HSE06 run on monoclinic ZrO2 in No. 14, Ba substitutional on Zr (Ba_Zr), total magnetization (μB): 1 for q = +1, 0 for q = 0 (remark: the same atoms are lower as another defect; the host also self-traps holes; from an extrapolated curve; such barriers missed their lab check, and real ones can be far lower) finished: classical hole capture barrier at charge 0 from the configuration coordinate diagram = 0.04 eV, Marcus hole-capture barrier, q = 0 = 0.06 eV
PBEsol ΔSCF on r²SCAN+rVV10 geometries run on bare monoclinic HfO2(-111), I atom (bonded to Hf, and to Hf of the surface; I-Hf 2.93 Å, I-surface Hf 3.18 Å) of intact adsorbed HfI4, coverage 0.76 per nm² (remark: its lab check passed, but had no case like this) finished: I 3d5/2 binding energy (referenced to the vacuum level of the adsorbate-free surface, calibrated to one measured line) = 624.26 eV
r²SCAN+rVV10 run on one H2 molecule on free-standing monolayer 1H-MoSe2 with a single Se vacancy in the top face, chemisorbed, molecule dissociated (remark: one such state, which may not be the lowest) finished: net spin moment = 2 Bohr magnetons
HSE06 on r²SCAN geometries run on amorphous In-Ga oxide (In:Ga = 3:1), O atom (neighbours In at 2.03 Å (which has 4 O), In at 2.18 Å (5 O), In at 2.20 Å (5 O); 2.93 Å from the defect) at an O vacancy (charge +1; the missing O was bonded to 2 In and 1 Ga; nearest metals Ga at 1.7 Å, In at 2.3 Å, In at 2.4 Å, In at 3.1 Å and Ga at 3.5 Å) (remark: not checked against measurements; a learned potential made the glass; this form is never the stable one in HSE06) finished: ¹⁷O isotropic hfcc = -36.5 MHz, ¹⁷O HFC tensor principal value of least magnitude = -25.4 MHz, intermediate-magnitude principal component of the oxygen-17 hyperfine interaction = -26.3 MHz, principal ¹⁷O hyperfine coupling constant of largest magnitude = -57.7 MHz
HSE06 run on bixbyite In2O3 in Ia-3, Be on In's site, charge +1, spin 1, on the In site with 6 O at a mean 2.19 Å, about C1 symmetry, nucleus: O with 3 In at 2.14 to 2.27 Å, with the most spin, mean of 2 alike (remark: a lower, rearranged state exists) finished: atomic p spin population ρp (PAW sphere) = 0.694 electrons
r2SCAN run on Co_i in amorphous MgAl2O4, in charge state -1, EF = (E_VBM + E_CBM)/2, averaged over the most favourable site per cell (remark: not checked against measurements; a learned potential made the glass) finished: solution energy with bulk cobalt as the reference state = 4.56 eV, solution energy (atomic Co reference) = -0.06 eV
RPBE on rescaled r²SCAN geometries run on intermetallic RhAl in No. 221, P interstitial defect (P_i), lowest-energy site, P coordinated by 2 Al and 4 Rh, P from PH3 with H2 as by-product (remark: not checked against measurements; the small cell strains the interstitial, raising its energy) finished: heat of solution without zero-point correction = 5.25 eV, solution energy E_sol with r²SCAN ZPE = 5.10 eV
ωB97X-D3(BJ) run on gaseous Nb(N(CH3)2)4(CH3) finished: dipole moment = 1.48 D
ωB97M-V/SMD//B3LYP-D4 run on earliest first-order saddle point in the aqueous OH⁻ cleavage of the Si-Si linkage of Si(SiH3)2(OH)-SiH3, a cluster representing silicon, no further explicit waters, etchant at 1 mol/L, associative path; at this point: Si-O forms and H transfer finished: Wiberg bond order between the central Si and the leaving Si = 0.94, IAO atomic charge at the Si centre = 0.60 e, net atomic charge of the leaving Si from IAO population analysis = 0.34 e, Si-O Wiberg bond order (forming bond) = 0.15
ωB97X-D3(BJ) run on gas-phase formation of CrO2(SiCl3)Cl and HCl from CrO2Cl2 and SiHCl3 by silylation finished: first reactant's reacting Cr–Cl bond length = 2.11 Å, BO_Mayer(Cr–Cl) of the reacting bond in reactant 1 = 1.05, first reactant's Hirshfeld charge on chromium = 0.70 e, internuclear distance of the reacting H–Si bond in the second reactant = 1.47 Å, Mayer's bond order for the reacting hydrogen-silicon bond in the second-listed reactant = 0.94
HISS run on S-decorated O vacancy near the interface of amorphous HfO2 on amorphous SiO2, at a depth of 1.2 Å in amorphous HfO2 from interface 1 (remark: one site in one model; a metastable level in HSE06; the passivant doesn't stay bonded at the defect; the defect moves or rebonds away from this site; includes a wider rearrangement of the stack; an unsure charge correction; the same calculation in HSE06 missed its lab check) finished: (+6/+5) charge transition level above the VBM of amorphous HfO2 = 3.05 eV
a mean-field microkinetic model on RPBE//rev-vdW-DF2 (worse than guessing on published processes) run on Cu thermal ALD process [CuI]3/B2H6 on Cu(111), doses: 10 Pa for 2 s then 100 Pa for 10 s, with 5 s purges (remark: this model missed its lab check; growth may be false or begin too cold, as the functionals may put it too far downhill; self-limited growth) finished: net Cu GPC at 100 °C = 0.19 atoms/nm², net Cu GPC at 200 °C = 4.5 atoms/nm²
CCSD(T) with measured sublimation enthalpies run on the reaction Mo(C6H6)2(g) + 15 O2(g) → Mo(s) + 12 CO2(g) + 6 H2O(g) finished: 298 K reaction enthalpy = -67.06 eV
ωB97M-V/SMD//B3LYP-D4 with no outer waters run on aqueous conversion of [La(C2H4NO2)2(H2O)5]⁺ (capped square antiprismatic, singlet, ligand bound by 2 amine N and 2 carboxyl O) to [La(C2H4NO2)2(H2O)6]⁺ (capped square antiprismatic, singlet, ligand bound by 1 amine N and 2 carboxyl O), balanced by liquid water; ligand, in any protonation state: glycinate (remark: not checked against measurements) finished: standard ΔG at 25 °C = 15.8 kJ mol⁻¹
RPBE run on O at the Σ9 symmetric tilt GB in fcc Ir with boundary plane (114) and tilt axis [1-10], boundary loaded with 0.8 solute atoms per nm² (remark: the same calculation in r2SCAN missed its lab check; a lower structure may exist) finished: ΔE_seg of the lowest-energy segregation site vs. the most stable bulk Ir site (negative = favourable) = -1.37 eV
r²SCAN molecular dynamics run on bare amorphous Al2O3, one impact of a neutral 25 eV Ar atom, incidence angle 0° from the normal, aimed 0.1 Å from the highest Al, line passing an Al (0.5 Å below the top) at 0.10 Å and an O (at the top) at 1.69 Å, 0 K, depths below the host's topmost atom, negative if above (remark: one trajectory, not a mean; a learned potential made the glass) finished: nearest-neighbor distance dNN of the projectile at 56 fs = 2.89 Å, nearest-neighbor distance dNN of the projectile at 81.4 fs = 3.29 Å, nearest-neighbor distance dNN of the projectile at 106.4 fs = 3.41 Å, nearest-neighbor distance dNN of the projectile at 131.2 fs = 3.82 Å
PBE0-D3(BJ)/SMD//B3LYP-D4 with no outer waters run on the aqueous conversion of [Sc(C3H3O4)(H2O)5]²⁺ (pentagonal bipyramidal, singlet, ligand bound by 2 carboxyl O, protonated at carboxyl O) to [Sc(C3H3O4)(H2O)6]²⁺ (capped trigonal prismatic, singlet, ligand bound by 1 carboxyl O, protonated at carboxyl O), balanced by liquid water; ligand, in any protonation state: malonate (remark: not checked against measurements) finished: standard ΔG at 25 °C = 12.1 kJ mol⁻¹
PBEsol run on a-InGaZnO4 with 6.9 surface OH sites per nm², band of the torsion of OH bonded to Si (one mode per cell) at the reacting site after the step O-Si(SiCl3)Cl2* + H2O → O-Si(SiCl3)Cl(OH)* + HCl (earlier: Si2Cl6 binds at O-H and loses Cl as HCl; SiCl3 = trichlorosilyl), slab model with a cell area of 1.2 nm² (remark: not checked against measurements; one small patch, and a learned potential made the glass; another conformer than in r2SCAN+rVV10; the product may have lower forms) finished: IR intensity per cell with the field normal to the surface = 2.4 km/mol
r2SCAN run on diffusion of the pair of substitutional Ti and a vacancy on Ni sites along the Σ7 (321)[-111] symmetric tilt grain boundary in CsCl-type NiAl (remark: not checked against measurements) finished: defect formation energy at the boundary minus that of the same defect in bulk NiAl = -1.21 eV
DLPNO-CCSD(T)/CBS//B3LYP-D4 plus ωB97M-V/SMD solvation with no outer waters run on reaction [WO4]²⁻ + C2H5NO2 ⇌ [WO3(C2H3NO2)]²⁻ + H2O in aqueous solution, ligand, in any protonation state: acetohydroxamate (remark: not checked against measurements, and ωB97M-V/SMD's mean absolute error on binding constants is 9.3 log units) finished: log K value for the reaction at 25 °C = 4.5
r²SCAN-D4/SMD//B3LYP-D4 run on reaction of the F⁻ anion with the silicon nitride model compound Si(NH2)2(OH)-NHSiH3 to break the Si–N bond under aqueous conditions, no additional explicit waters, 1 M etchant, associative pathway (remark: this method missed its lab check; the change with temperature is unreliable; with so few waters the barrier may be far off; ωB97M-V's Si-N barriers are far below those from measured etch rates) finished: log10(k_Eyring/s⁻¹) per bond at 80 °C with 1 mol/L etchant = 3.1
B3LYP-D4/C-PCM run on the first transition state in the aqueous cleavage of the Si-N bond of Si(OPO(OH)2)(OH)2-NHSiH3 (a cluster model of nitride in phosphoric acid) by HF with HCl, 3 further explicit waters, etchant at 1 mol/L, its parts already together, associative path; at this point: Si-F forms and H transfer finished: Si–N distance to the leaving group = 1.821 Å, magnitude of the imaginary wavenumber = 178 1/cm, Si-F distance (forming bond) = 2.374 Å, ∠(incoming group···central atom–leaving group) = 173 °
LDA run on cation-codoped polar orthorhombic Hf0.5Zr0.5O2 containing Sr (3.12% of cation sites) and Ta (6.25% of cation sites), σ = 0, one Zr15Hf14Ta2SrO64 SQS supercell, coherent polarization reversal with polar/spacer layer exchange (remark: not checked against measurements) finished: polarisation switching barrier = 53.5 meV per formula unit, end-point energy difference of the switching path (final minus initial) at fixed dopant arrangement = 0.8 meV per formula unit, ferroelectric polarization Ps along c, half of the total reversal 2P_s = 56.7 μC/cm²
TASK on r²SCAN geometries run on GaAs (F-43m) with Ca on 1.56% of the Ga sites (3.4×10²⁰ cm⁻³), periodic array of neutral dopants, at the undoped r2SCAN lattice, no spin-orbit coupling (remark: the same calculation in HSE06 missed its lab check) finished: computed host band gap change from the same number of free holes alone (jellium countercharge, no dopant atoms) = 0.004 eV, optical gap widening in a charged cell of the undoped host with as many holes and a uniform negative background = 0.288 eV, optical effective mass of the undoped host with the same number of holes in a jellium background = 0.385 m0, unscreened plasmon energy of the undoped host at matched hole density in a homogeneous neutralizing background = 1.11 eV